monoclinic Ba4ZnSn11O16(10-1) [Pm, no. 6] by r2SCAN meta-GGA → surface energy per unit area 0.38 J/m²
tetragonal BTON [P4/mmm, no. 123] by r2SCAN meta-GGA → modulus of rigidity (G) 137 GPa, Young's modulus E 336 GPa
tetragonal Ag3CuS2 [I41/a, no. 88] by HSE06 hybrid DFT → calculated band gap E_g 1.89 eV [lab value: Ag3CuS2 (tetragonal, I41/amd): band gap = 1.05 eV (298 K, direct, approximate value)]
monoclinic CeAsO3 [P21/c, no. 14] by r2SCAN+rVV10 → crystallographic density D_x 6.19 g/cc, formation energy with respect to competing phases 39 meV atom⁻¹, cohesion energy 5.85 eV/atom